## rhombohedral HfCdN₂ (R3̄m)
r2SCAN+SOC results
cell volume per atom: 13 Å3/atom

## cubic AuSrBaSb (F4̄3m)
MACE-MPA-0 (machine-learned potential) results
cell volume per atom: 34 Å3/atom

## monoclinic OsRbCsO₂F₄ (Cm)
DFT (PBEsol) results
cell volume per atom: 18 Å3/atom

## BaMgAl (I4/mmm), +2% uniaxial strain along [110]
PET-OMAD-S (machine-learned potential) results
cell volume per atom: 31 Å3/atom